Computed values

According to r2SCAN, C14 Laves phase KNa₂ (213̄0) has a vacuum work function of 2.46 eV. At the r2SCAN level, ZrMoN (001) (P4/nmm) shows a vacuum work function of 2.80 eV. According to r2SCAN, the (001) surface of ThRhCd2 (Cmcm) has a vacuum work function of 3.55 eV. According to r2SCAN, MnAl₃ (110) (Pm3̄m) has a vacuum work function of 4.16 eV. At the r2SCAN level, VOs (211) (Pm3̄m) shows a vacuum work function of 4.15 eV. At the r2SCAN level, the (101) surface of Ca2La2In2N (I41/amd) shows a vacuum work function of 2.71 eV. According to r2SCAN, Ta₃Te₂ (101̄0) (R32) has a vacuum work function of 3.79 eV. Measurements on Zr5Al3 (phase not stated) find a work function of 3 eV (1550 K, approximate). At the r2SCAN level, Zr₅Al₃ (101) (I4/mcm) shows a vacuum work function of 3.73 eV. At the r2SCAN level, V₄O₉ (100) (Pnma) shows a vacuum work function of 6.41 eV. According to r2SCAN, Fe₃Al₂Si₄ (011) (Cmcm) (non-spin-polarized) has a vacuum work function of 4.46 eV. At the r2SCAN level, the (111) surface of PrRh3B (Pm-3m) shows a vacuum work function of 4.14 eV. According to r²SCAN+rVV10, Ca₅Al₂Bi₆ (201) (Pbam) has a vacuum work function of 4.04 eV. According to r2SCAN, Ca₅Ag₂Bi (102) (I4/mcm) has a vacuum work function of 2.99 eV. At the r2SCAN level, La₂Cu₇Ga₃ (100) (P2/m) shows a vacuum work function of 3.79 eV. According to r²SCAN+rVV10, Pd₅Au (131) (Cmmm) has a vacuum work function of 5.32 eV. At the r²SCAN+rVV10 level, SbTe₂ (011̄1) (P3̄m1) shows a vacuum work function of 4.74 eV. At the r2SCAN level, the (021) surface of ZnTi4N3 (Cmcm) shows a vacuum work function of 3.42 eV. According to r²SCAN+rVV10, PrAl₂Si₂ (0001) (P3̄m1) has a vacuum work function of 4.37 eV. At the r2SCAN level, V₆C₂N (21̄1̄2) (P3̄1m) shows a vacuum work function of 3.81 eV. At the PBEsol level, the (110) surface of La4CoSn (C2/m) (no spin) shows a vacuum work function of 3.06 eV. According to r2SCAN, the (001) surface of CaZr2Ir2 (I4/mmm) has a vacuum work function of 2.21 eV. According to r²SCAN+rVV10, the (101) surface of KPb4S5 (C2/m) has a vacuum work function of 4.64 eV. At the r2SCAN level, the (101) surface of Zr5O2N5 (C2/m) shows a vacuum work function of 3.71 eV. At the r2SCAN level, Sc₄ZrN₅ (112) (I4/mmm) shows a vacuum work function of 2.34 eV.